Simulation summary

ωB97M-V//PBE0-D3(BJ) run on gas-phase reaction Sr(NEt2)2 → Sr(NEt2) + NEt2 (remark: not checked against measurements) finished: ΔH_diss(298 K) of the bond = 269.1 kJ mol⁻¹, Gibbs free energy of reaction at 298 K and 1 bar = 220 kJ mol⁻¹, Gibbs free energy of reaction at 500 K and 1 bar = 183 kJ mol⁻¹, Gibbs free energy of reaction at 700 K and 1 bar = 147 kJ mol⁻¹